Computed values

Li5BiS4 (R-3m) by r2SCAN+rVV10 → mass per unit volume 3.37 g/cc, cohesive energy E_c 3.51 eV atom⁻¹, DOS at the Fermi level 0.047 per eV per atom